DFT results

Mn2Sc3AlO8 (manganese scandium aluminum oxide) [P4332, cubic] / r2SCAN+U, with HSE06's ε∞ / highest Γ-point phonon frequency including LO–TO splitting: 715 cm^-1
Ba2SrIrO6 [C2/m] / r2SCAN, with HSE06's ε∞ / highest Γ-point phonon frequency including LO–TO splitting: 755 cm^-1